DFT results

We ran HSE06-D3(BJ)//r2SCAN+rVV10 on the reaction O-[C5H13O2Si]* + MoOCl4 → O-MoOCl3* + [C5H13O2Si]Cl at a full inhibitor layer of trimethoxy(propyl)silane (bound by Si(nPr)(OMe)3 + H* → SiC5H13O2* + CH4O; 2.8 per nm²) on amorphous SiO₂ surface with an OH density of 4.1 nm⁻² (1.45 nm² cell) (remark: not checked against measurements; one patch of a glass that a learned potential made; the slab has a lower form) and found that its transition-state energy (relative to the separated reactants) is 1.47 eV, its activation barrier (from the adsorbed state) is 2.09 eV, its reaction energy (from the separated reactants to the adsorbed products) is 0.03 eV and its reaction energy (from the separated reactants to the separated products) is 0.72 eV.